Calculated properties

Compound	Symmetry	System	Functional	Remark	Result
trigonal In8Te3Se3S2	P3m1	-1.2% uniaxial strain parallel to [1-100]	PBE+D3(BJ)	-	total energy per atom referenced to zero strain 0.712 meV/atom; uniaxial stress σ (positive in tension) -0.604 GPa
Pb2FeTaO6	P4/mmm	+5.4% shear strain between [110] and [001]	MACE-MPA-0 (machine-learned potential)	not the ground state	total energy per atom referenced to zero strain 6.147 meV/atom; shear stress component 3.644 GPa
tetragonal hafnia	-	-1.6% uniaxial strain parallel to [100]	GGA-PBEsol	-	total energy per atom referenced to zero strain 2.095 meV/atom; uniaxial stress σ (positive in tension) -3.897 GPa
cubic Mn3ZnN (manganese zinc nitride)	Pm-3m	(001) plane strained biaxially by -2%	PET-OMat-S (machine-learned potential)	-	total energy per atom referenced to zero strain 7.952 meV/atom; mean in-plane stress (negative in compression) -6.559 GPa
tetragonal NbAs (niobium arsenide)	I41md	(001) plane strained biaxially by -2.4%	CHGNet 0.3.0 (machine-learned potential)	-	total energy per atom referenced to zero strain 10.10 meV/atom; mean in-plane stress (negative in compression) -3.692 GPa
SnGeO4	Cmmm	+3% uniaxial strain along [001]	GGA-PBE	-	total energy per atom referenced to zero strain 8.627 meV/atom; uniaxial stress σ (positive in tension) 8.190 GPa
rhombohedral Nb5C2N3	R-3m	(10-10) plane strained biaxially by -0.5%	PET-MAD-S 1.6 (machine-learned potential)	-	total energy per atom referenced to zero strain 0.469 meV/atom; mean in-plane stress (negative in compression) -1.493 GPa
cubic TiO2 (titania)	Fd-3m	(001) plane strained biaxially by +3%	GGA-PBE	-	total energy per atom referenced to zero strain 8.292 meV/atom; mean in-plane stress (negative in compression) 1.860 GPa
orthorhombic MgInAlO4 (magnesium indium aluminum oxide)	Imma	(001) biaxial strain, ε_∥ = -2.25%, ε_⊥ = 0	MACE-MPA-0 (machine-learned potential)	-	total energy per atom referenced to zero strain 12.96 meV/atom; mean in-plane stress (negative in compression) -8.423 GPa
orthorhombic Hf3ZrC4 (hafnium zirconium carbide)	Cmmm	+3% strain along the [100] axis, no transverse cell relaxation	PET-MAD-S 1.6 (machine-learned potential)	-	total energy per atom referenced to zero strain 14.57 meV/atom; uniaxial stress σ (positive in tension) 11.98 GPa
tetragonal Cs2ClBr	P4/mmm	(001) plane strained biaxially by +3%	MACE-MPA-0 (machine-learned potential)	-	total energy per atom referenced to zero strain 7.252 meV/atom; mean in-plane stress (negative in compression) 0.924 GPa
monoclinic Ti3O5 (trititanium pentoxide)	C2/m	(100) plane strained biaxially by -1%	r²SCAN	-	total energy per atom referenced to zero strain 2.275 meV/atom; mean in-plane stress (negative in compression) -3.284 GPa
Sn3GeSi2N8	Pm	-0.75% biaxial strain in the (010) plane	PET-OMat-S+D3(BJ) (machine-learned potential)	-	total energy per atom referenced to zero strain 1.139 meV/atom; mean in-plane stress (negative in compression) -2.037 GPa
rhombohedral Ga4Se3S	R3m	(0001) plane strained biaxially by -0.8%	PET-OMat-S+D3(BJ) (machine-learned potential)	-	total energy per atom referenced to zero strain 1.141 meV/atom; mean in-plane stress (negative in compression) -0.998 GPa
SiSe2	Ibam	+1.5% biaxial strain in the (100) plane, other dimensions held	DFT-LDA	-	total energy per atom referenced to zero strain 2.441 meV/atom; mean in-plane stress (negative in compression) 0.961 GPa
ZrWMo2S8	Pmm2	+2% uniaxial strain along [100]	PBE+D3(BJ)	-	total energy per atom referenced to zero strain 3.931 meV/atom; uniaxial stress σ (positive in tension) 3.442 GPa
NiPt	R-3m	+2.4% uniaxial strain along [0001], other dimensions held	MEAM (force field)	-	total energy per atom referenced to zero strain 7.089 meV/atom; uniaxial stress σ (positive in tension) 6.943 GPa
BaSnNb2O6	P4/mmm	-2% biaxial strain in the (001) plane	SevenNet-0 (machine-learned potential)	-	total energy per atom referenced to zero strain 12.00 meV/atom; mean in-plane stress (negative in compression) -7.103 GPa
tetragonal YSc2N3 (yttrium scandium nitride)	P4/mmm	(100) biaxial strain, ε_∥ = +1.5%, ε_⊥ = 0	GGA-PBEsol	-	total energy per atom referenced to zero strain 7.384 meV/atom; mean in-plane stress (negative in compression) 6.790 GPa
defect chalcopyrite ZnGa2Se4	I-4	+1% biaxial strain in the (001) plane	PET-OMat-S+D3(BJ) (machine-learned potential)	-	total energy per atom referenced to zero strain 0.898 meV/atom; mean in-plane stress (negative in compression) 0.592 GPa
monoclinic InGa3Al2N6 (indium gallium aluminum nitride)	Cm	(001) plane strained biaxially by -2%	PET-OMat-S+D3(BJ) (machine-learned potential)	-	total energy per atom referenced to zero strain 9.703 meV/atom; mean in-plane stress (negative in compression) -6.782 GPa
cubic Sr2HfTiO6 (strontium hafnium titanium oxide)	Fm-3m	-3.6% uniaxial strain parallel to [001]	GGA-PBE	-	total energy per atom referenced to zero strain 17.88 meV/atom; uniaxial stress σ (positive in tension) -12.51 GPa
cristobalite-type boron phosphate	-	(001) plane strained biaxially by +2.25%	GGA-PBEsol	-	total energy per atom referenced to zero strain 2.534 meV/atom; mean in-plane stress (negative in compression) 1.840 GPa
trigonal MgCdZn2S4 (magnesium cadmium zinc sulfide)	P3m1	(0001) plane strained biaxially by -1%	SevenNet-0 (machine-learned potential)	-	total energy per atom referenced to zero strain 1.485 meV/atom; mean in-plane stress (negative in compression) -1.073 GPa
trigonal MgS (magnesium sulphide)	P3m1	(0001) plane strained biaxially by -1%	PET-OMat-S+D3(BJ) (machine-learned potential)	-	total energy per atom referenced to zero strain 1.327 meV/atom; mean in-plane stress (negative in compression) -0.987 GPa
orthorhombic Si4CGe3	Amm2	-0.8% uniaxial strain parallel to [010]	PBE+D3(BJ)	-	total energy per atom referenced to zero strain 0.588 meV/atom; uniaxial stress σ (positive in tension) -1.351 GPa
Mg2GeSiO6	Cc	+3.6% uniaxial strain along [010]	r²SCAN	-	total energy per atom referenced to zero strain 4.643 meV/atom; uniaxial stress σ (positive in tension) 3.780 GPa
SnPtS4 (tin platinum sulfide)	-	free-standing 2D crystal, +3.6% in-plane biaxial strain	GGA-PBEsol	-	total energy per atom referenced to zero strain 28.77 meV/atom; average in-plane stress (tensile positive) 3.262 N/m
orthorhombic Si3C2Ge	Imm2	(001) biaxial strain, ε_∥ = -4.5%, ε_⊥ = 0	GGA-PBEsol	doubtful	total energy per atom referenced to zero strain 66.96 meV/atom
wurtzite zinc(II) selenide	-	+1.6% uniaxial strain parallel to [0001]	DFT-LDA	-	total energy per atom referenced to zero strain 1.765 meV/atom; uniaxial stress σ (positive in tension) 1.584 GPa
CdI2-type hafnium diselenide	-	(0001) biaxial strain, ε_∥ = +1.6%, ε_⊥ = 0	PBE+D3(BJ)	-	total energy per atom referenced to zero strain 5.280 meV/atom; mean in-plane stress (negative in compression) 2.175 GPa
orthorhombic PbHg2ZnTe4 (lead mercury zinc telluride)	Pmm2	(001) plane strained biaxially by +1%	GGA-PBE	-	total energy per atom referenced to zero strain 0.621 meV/atom; mean in-plane stress (negative in compression) 0.257 GPa